DFT results

Crystal; Space group; Method; Mean atomic volume [Å³/atom]
In₂Se₅; C2/m; r2SCAN+rVV10; 27
ordered Mg₀.₅Zn₀.₅Te₀.₅Se₀.₅; R3m; r2SCAN+rVV10; 27